According to PBE, a 2D slab of HfTaSe2Te2 (uniaxially strained by +4% along a shortest lattice vector, transverse dimensions unchanged) has a density of states within about 0.2 eV of the Fermi energy of 0.480 states/eV per atom.

According to PBEsol, alpha-WB (I4_1/amd) (under uniaxial strain of -4.5% in the [001] direction, other dimensions fixed) has a density of states within about 0.2 eV of the Fermi energy of 0.290 states/eV per atom, an energy relative to the unstrained structure of 46.50 meV per atom and a uniaxial stress (+ tensile, − compressive) of -34.12 GPa.

At the PBE level, HfZr2TiN4 (Pmm2) shows a density of states within about 0.2 eV of the Fermi energy of 0.286 states/eV per atom.

At the PBE level, TaReMo2P4 (Pmm2) (biaxial ε_∥ = -1%, (001) plane) shows a density of states within about 0.2 eV of the Fermi energy of 0.355 states/eV per atom, an energy relative to the unstrained structure of 3.928 meV per atom and an average in-plane stress (tensile positive) of -4.355 GPa.

At the PBE level, Zr5C2N3 (C2/m) shows a density of states within about 0.2 eV of the Fermi energy of 0.280 states/eV per atom.

At the r2SCAN level, LiPt7 (Fm-3m) (under uniaxial strain of +1.6% in the [110] direction, other dimensions fixed) shows a density of states within about 0.2 eV of the Fermi energy of 1.097 states/eV per atom, an energy relative to the unstrained structure of 3.954 meV per atom and a uniaxial stress (+ tensile, − compressive) of 5.250 GPa.

According to WC, La2WS6 (R-3) (external pressure of 4.5 GPa) (remark: doubtful) has a density of states within about 0.2 eV of the Fermi energy of 0.233 states/eV per atom.

According to LDA, VGeSi (I4mm) has a density of states within about 0.2 eV of the Fermi energy of 0.439 states/eV per atom and an avg. Fermi velocity v_F of 4.693 10⁵ m/s.